DFT results

## CuSrAs in P6̄m2, (112̄0) facet, 8.3-Å-thick slab
HSE06 results
calculated band gap E_g: 0.92 eV

## BeTe in F4̄3m, Ir(Be) defect, on 1 of 27 sublattice sites
DD-r²SCANH results
calculated energy gap between occupied and unoccupied states: 1.213 eV
M_tot per cell: 3 μ_B
highest spin moment of any atom: 1.445 μ_B

## AuCu3-type Pb₃U
r²SCAN-L results
remark: not the ground state
DOS within ~0.4 eV of E_F: 0.888 states/eV per atom
degree of spin polarisation around E_F: 29.92 %
highest spin moment of any atom: 2.590 μ_B
experiment: ordered moment 1.7 μB (AuCu3 type, for U, neutron diffraction or Mössbauer)

## RhMnLaGe₂ in I4̄m2, neutral V(Rh) defect, simulation box of 30 atoms
PBEsol+DMFT results
maximum PM-phase persistent d-shell moment: 2.938 μ_B
largest instantaneous d-shell moment m_inst: 3.238 μ_B

## Be₇MgC₄ in P4̄3m
r²SCAN+D3(BJ) results
E_form: -0.08 eV per atom

## Ba2Sr8Mg in C2/m, (110) surface, 18.2 Å film
N12 results
workfunction: 2.20 eV

## Sc3Ir2NiSn3 in P-62m
PBEsol results
Voigt–Reuss–Hill shear modulus: 66.69 GPa
Hill-averaged Young's modulus: 171.9 GPa
elastic stiffness constant C11: 249.8 GPa
elastic stiffness constant C12: 98.54 GPa
elastic stiffness constant C13: 108.0 GPa
elastic stiffness constant C33: 141.9 GPa

## TaYN₂O in Pmc2₁, (010) facet, 10.9-Å-thick slab
vdW-DF-C09 results
remark: doubtful: it includes the strain energy of another functional's geometry
surface energy per unit area: 1.48 J/m²

## Cu₂Au₃Ge in P4/mmm, (110) facet, 4.4-Å-thick slab
HSE12+SOC results
workfunction: 4.70 eV

## GeBiSbTe₄ in P2, neutral Teᵢ defect, 28-atom supercell, elemental reference states
LDA results
formation energy E_f: 0.41 eV

## Ni₃Ta₂ in P4/nmm, (100) facet, 9.4-Å-thick slab
HSE06 results
remark: doubtful: it includes the strain energy of another functional's geometry
surface energy per unit area: 3.14 J/m²

## CoPdAs6 in C2/m
MACE-MPA-0 (machine-learned potential) results
lowest Γ-point phonon frequency excluding acoustic modes (imaginary reported as negative): 89.87 1/cm

## AuFe₄Ti in F4̄3m, Sc(Ti) defect, on 1 of 4 sublattice sites
PBEsol results
DOS within ~0.4 eV of E_F: 0.971 states/eV per atom
degree of spin polarisation around E_F: -26.33 %
M_tot per cell: 28.47 μ_B
highest spin moment of any atom: 1.928 μ_B

## Ni₂PdPtFe₂ in P4/mmm, (101) facet, 7.7-Å-thick slab
HSE12s results
remark: doubtful: the run may have ended in a false, metastable or unconverged electronic or spin state
workfunction: 4.41 eV

## NbAlO₄ in F4̄3m, N(O) defect, on 1 of 16 sublattice sites
PBEsol results
calculated max. energy gap near E_F: 3.759 eV
calculated energy gap between occupied and unoccupied states: 0.000 eV

## In₄Au₃ in I4̄3d, Ag(Au) defect, on 1 of 12 sublattice sites
PBEsol results
remark: doubtful
DOS within ~0.4 eV of E_F: 0.293 states/eV per atom

## MgYbGe in Pnma, (100) facet, 10.8-Å-thick slab
SevenNet-l3i5 (machine-learned potential) results
surface energy per unit area: 0.67 J/m²

## PtIr₆Fe in P4/mmm, neutral V(Fe) defect, simulation box of 32 atoms
rMS-RPBEl results
DOS within ~0.4 eV of E_F: 1.158 states/eV per atom
degree of spin polarisation around E_F: 11.78 %
highest spin moment of any atom: 2.911 μ_B

## HgBa₂AsSb in P2₁/m
PBEsol results
average volume per atom: 35.3 Å3/atom

## WNbTe₄ in Cm
r²SCAN+D3(BJ) results
calculated band gap E_g: 0.00 eV

## Fe10GaAl5 in C2
HSEsol results
DOS within ~0.4 eV of E_F: 0.328 states/eV per atom
degree of spin polarisation around E_F: -47.68 %
highest spin moment of any atom: 2.880 μ_B

## InAu₂Pd in I4̄m2, (100) facet, 10.3-Å-thick slab
PBEsol results
surface energy per unit area: 1.20 J/m²

## CdCu₂GeSe₄ in Pmn2₁, Te(Se) defect (site 3 of 3), on 1 of 16 sublattice sites
PBE0 results
calculated energy gap between occupied and unoccupied states: 1.592 eV

## Ni2In3 in P-3m1, (11-20) surface, 8.7 Å film
PBEsol results
workfunction: 4.43 eV